First-principles data

α-cristobalite SiO₂(101) surface with 4.9 single silanol groups/nm², reaction O-B(OiPr)2* + H2O → O-B(OH)(OiPr)* + iPrOH (co-reactant's ligand exchange; following O-H* + B(OiPr)3 → O-B(OiPr)2* + iPrOH; the grafted B is bonded to one O of the surface), 1.63 nm² cell
functional: r²SCAN+rVV10
remark: charges from the smooth valence density
AIM charge of the reacting B atom in the transition structure: 2.41 e